{"compound": "SrPb2Te3", "space_group": "C2/m", "system": "Bi substituting for Pb, 1 in 10", "method": "hybrid DFT (HSE06)", "calculated width of the largest electronic gap close to EF [eV]": 1.312, "calculated electronic gap between occupied and empty levels [eV]": 0.000}
{"compound": "Pb5S2SeTe2", "space_group": "C2/m", "system": "(010) surface, 8.7 Å film", "method": "GAM", "remark": "doubtful: it includes the strain energy of another functional's geometry", "surface energy [J/m2]": 0.1}
{"compound": "SrCa2Al", "space_group": "P4mm", "system": "(110)-oriented surface, 10.9 Å thick", "method": "hybrid DFT (HSE06)", "remark": "doubtful: it includes the strain energy of another functional's geometry", "surface energy [J/m2]": 0.5}
{"compound": "H2MnPCO6", "space_group": "C2/m", "system": "As on the P site, 1/4 substitution", "method": "DFT (r2SCAN)", "a-axis lattice constant [Å]": 5.996, "unit-cell parameter b [Å]": 15.02, "cell parameter along the c axis [Å]": 5.567, "average distance from the impurity site to the 4 nearest atoms [Å]": 1.690, "atomic volume change ΔΩ/Ω0 [%]": 1.386}
{"compound": "ordered CdS0.2Se0.8", "space_group": "I-4", "system": "(100)-oriented surface, 14.3 Å thick", "method": "hybrid DFT (HSE06)", "ionization potential [eV]": 6.2}
{"compound": "chalcopyrite copper aluminum ditelluride", "system": "Nb on the Cu site, 1/8 substitution", "method": "AM05", "remark": "doubtful: it includes the strain energy of another functional's geometry", "substitutional energy [eV]": 3.2}
{"compound": "Mo3Te4", "space_group": "R-3", "system": "Br substituting for Te (3-fold site), 1 in 16", "method": "hybrid DFT (HSE06)", "remark": "doubtful: it includes the strain energy of another functional's geometry", "substitutional energy [eV]": -0.6}
{"compound": "Mn3AgN", "space_group": "P-4m2", "system": "neutral N vacancy, 30-atom cell", "method": "PBEsol+DMFT", "maximum long-time d-shell magnetic moment in the paramagnetic phase [μ_B]": 3.765, "max. d-shell μ_inst [μ_B]": 3.876}
{"compound": "Pt2B", "space_group": "P6_3/mmc", "method": "LAK", "D(E) averaged from about 0.4 eV below to about 0.4 eV above EF [states/eV per atom]": 0.461}
{"compound": "Sc3In2Al3N8", "space_group": "R3m", "system": "Zr on the Sc site (site 3 of 3), 11.1% Zr doping", "method": "EV93", "calculated width of the largest electronic gap close to EF [eV]": 0.729, "calculated electronic gap between occupied and empty levels [eV]": 0.000}
{"compound": "Hf3Pt2PdZnIn2", "space_group": "Cm", "system": "neutral Pd-on-Hf antisite (6-fold site), 27-atom cell, from the pure elements", "method": "hybrid DFT (HSE06)", "remark": "doubtful: it includes the strain energy of another functional's geometry", "formation enthalpy [eV]": 1.6}
{"compound": "Ti2Ni3Cu3", "space_group": "R32", "method": "MACE-MPA-0 (machine-learned potential)", "elastic tensor component C44 [GPa]": 63.48, "Poisson's ratio (Hill)": 0.369, "longitudinal wave speed cL in a polycrystal [km/s]": 5.388, "polycrystalline transverse sound velocity [km/s]": 2.453, "Debye temperature from elastic constants [K]": 353.7}
{"compound": "HgSn3SbAs", "space_group": "P2_1/m", "system": "(100)-oriented surface, 8.7 Å thick", "method": "hybrid DFT (HSE06)", "calculated band gap [eV]": 0.0}
{"compound": "alpha-molybdenum diboride", "space_group": "P6/mmm", "system": "(11-20)-oriented surface, 7.5 Å thick", "method": "DFT (r2SCAN)", "work function φ [eV]": 5.2}
{"compound": "VTe4", "system": "Mn substituting for V in a sheet, 1 in 4", "method": "DFT (r2SCAN)", "a-axis lattice constant [Å]": 6.308, "vertical distance between the top and bottom atoms [Å]": 3.447, "average distance from the impurity site to the 8 nearest atoms [Å]": 3.003, "relative change in area per atom [%]": 0.258}
{"compound": "Y2IrNi", "space_group": "Amm2", "system": "(010) surface, 7.7 Å film", "method": "PET-OMat-S (machine-learned potential)", "surface energy [J/m2]": 1.2}
{"compound": "Sc2BiSe", "space_group": "R-3m", "system": "Ti on the Sc site, 1/14 substitution", "method": "DFT-PBEsol", "D(E) averaged from about 0.4 eV below to about 0.4 eV above EF [states/eV per atom]": 0.512}
{"compound": "Mg2YSi2", "space_group": "P4/mmm", "system": "neutral antisite Si on the Mg sublattice (site 2 of 2), 30-atom simulation cell, with respect to the elemental phases", "method": "hybrid DFT (HSE06)", "remark": "doubtful: it includes the strain energy of another functional's geometry", "formation enthalpy [eV]": 1.3}
{"compound": "Ag3CuIn8", "space_group": "P422", "method": "DFT (r2SCAN)", "a-axis lattice constant [Å]": 6.836, "cell parameter along the c axis [Å]": 5.561}
{"compound": "Ti3In", "space_group": "Fm-3m", "system": "(110) surface, 4.6 Å film", "method": "AM05", "remark": "doubtful: the cells may differ in a second way, such as a distortion that only some of them made, so their differences needn't come from the stated change", "D(E) averaged from about 0.2 eV below to about 0.2 eV above EF [states/eV per atom]": 1.485, "maximum local spin moment [μ_B]": 0.001}
{"compound": "Sc3PtZn3Si2", "space_group": "P31m", "system": "neutral Sc vacancy defect, 27-atom simulation cell, with respect to the elemental phases", "method": "N12", "formation enthalpy [eV]": 4.4}
{"compound": "Y3Zn2Ga", "space_group": "P4/mmm", "method": "HSE12s", "D(E) averaged from about 0.4 eV below to about 0.4 eV above EF [states/eV per atom]": 0.601}
{"compound": "Ga2AlN3", "space_group": "Pm", "system": "neutral Ga vacancy (site 4 of 4), 48-atom cell", "method": "DFT-PBEsol", "total magnetic moment per cell [μ_B]": 3, "maximum local spin moment [μ_B]": 0.495}
{"compound": "RuRhPtAl3", "space_group": "Amm2", "system": "(010)-oriented surface, 8.3 Å thick", "method": "DFT (LDA)", "D(E) averaged from about 0.2 eV below to about 0.2 eV above EF [states/eV per atom]": 0.448}
{"compound": "TiHfCN", "space_group": "P4/mmm", "system": "neutral C vacancy defect, 32-atom simulation cell, with respect to the elemental phases", "method": "DFT-PBEsol", "formation enthalpy [eV]": 0.7}
{"compound": "RuTlF6", "space_group": "R-3", "system": "Ti on the Ru site, 1/4 substitution", "method": "DFT (r2SCAN)", "a-axis lattice constant [Å]": 5.443, "cell parameter along the c axis [Å]": 15.45, "average distance from the impurity site to the 6 nearest atoms [Å]": 1.876, "atomic volume change ΔΩ/Ω0 [%]": -3.073}
{"compound": "HfZr2SnSe8", "space_group": "P-3m1", "system": "Ga substituting for Sn, 1 in 4", "method": "rMS-RPBEl", "remark": "doubtful: the moment doesn't fit the electron count, so bands are partly filled on this k-mesh", "total magnetic moment per cell [μ_B]": 0.820, "maximum local spin moment [μ_B]": 0.081}
{"compound": "CdGa2HfO6", "space_group": "P-3m1", "system": "(11-20)-oriented surface, 5.1 Å thick", "method": "hybrid DFT (HSE06)", "mean nearest-neighbour (NN) spacing [Å]": 1.892, "vertical distance between the film's topmost and bottommost nuclei [Å]": 4.051, "shortest interatomic distance d_min [Å]": 1.772}
{"compound": "ScCoBN", "space_group": "P4/nmm", "method": "DFT-PBEsol", "bulk modulus [GPa]": 228}
{"compound": "GeBiSbTe4", "space_group": "P2", "system": "neutral antisite Bi on the Te sublattice (next to 1 Bi, 1 Ge and 2 Sb), 28-atom simulation cell, with respect to the elemental phases", "method": "PET-OMAD-S (machine-learned potential)", "formation enthalpy [eV]": 0.5}
{"compound": "AgInSe2 (silver indium selenide)", "space_group": "R-3m", "system": "As on the In site, 1/7 substitution", "method": "hybrid DFT (HSE06)", "calculated width of the largest electronic gap close to EF [eV]": 0.798, "calculated electronic gap between occupied and empty levels [eV]": 0.798, "measured": "undoped AgInSe2 (chalcopyrite, I-42d): band gap 1.24 eV"}
{"compound": "Ru4RhAl5", "system": "(110) film, about 9 Å thick ({310} on the underlying cubic axes), with In for the outermost Al", "method": "HSE12s+SOC", "D(E) averaged from about 0.2 eV below to about 0.2 eV above EF [states/eV per atom]": 0.435}